DFT results

[r2SCAN-D4/SMD//B3LYP-D4] the aqueous oxidation of the In-N bond of InCl2(H2O)-NH2 (a cluster model of InN) by Br2, 3 further explicit waters, etchant at 1 mol/L, multistep oxidation (remark: this method missed its lab check; the change with temperature is unreliable; rough, as its top isn't a saddle; the metal has fewer neighbors than in many solids, so may react far more easily than its film; the metal may hold too few waters; ωB97M-V's barriers on metals are below measured ones): log10 of the Eyring rate per bond in s⁻¹ (80 °C, 1 mol/L of etchant) = 1.1